Calculated properties

ZrHf3S8 (R-3m) by hybrid DFT (HSE06) → calculated smallest direct band-gap energy E_g,dir 1.75 eV, calculated band gap with SOC 1.69 eV, calculated direct band gap with SOC 1.69 eV